Simulation summary

Q: What does PBEsol give for the GaInS2(100) surface (space group Pmn21, orthorhombic) (9.4 Å thick film)?
A: The average distance from each atom to its closest neighbor is 2.331 Å, the film thickness t from the outermost nuclear positions is 8.126 Å and the min. internuclear distance is 2.173 Å.

Task: estimate the PBEsol result for the BaHfO2(11-20) surface (space group R3m, rhombohedral) (5.5 Å thick film).
Answer: average distance from each atom to its closest neighbor 2.066 Å, film thickness t from the outermost nuclear positions 5.153 Å and min. internuclear distance 1.889 Å

Task: estimate the PBE result for the (101) surface of γ-TiCu (space group P4/nmm) (13.8 Å film).
Answer: average distance from each atom to its closest neighbor 2.587 Å, film thickness t from the outermost nuclear positions 12.86 Å and min. internuclear distance 2.490 Å

Q: What does PBE give for the B2 iron monoaluminide(110) surface (8.2 Å thick film)?
A: The average distance from each atom to its closest neighbor is 2.514 Å, the film thickness t from the outermost nuclear positions is 6.632 Å and the min. internuclear distance is 2.505 Å.

Task: estimate the PBE result for the (11-20) surface of TiVC2 (space group R-3m) (4.5 Å film).
Answer: average distance from each atom to its closest neighbor 2.033 Å, film thickness t from the outermost nuclear positions 3.064 Å and min. internuclear distance 1.991 Å

Q: What does PBE+D3(BJ) give for a sheet of 3R-NbS2 (space group R3m) (1 layer)?
A: The average distance from each atom to its closest neighbor is 2.471 Å, the thickness between the outermost atoms is 3.132 Å and the unit-cell parameter a is 3.310 Å.

Task: estimate the PBE+D3(BJ) result for an atomically thin sheet of HfSTe (space group P3m1, trigonal) (2 ML).
Answer: average distance from each atom to its closest neighbor 2.653 Å, thickness between the outermost atoms 9.498 Å and mean interlayer distance 6.265 Å

Q: What does PBEsol give for the AlAs3Ga2(11-20) surface (space group P3m1, trigonal) (8.0 Å thick film)?
A: The average distance from each atom to its closest neighbor is 2.446 Å, the film thickness t from the outermost nuclear positions is 6.560 Å and the min. internuclear distance is 2.431 Å.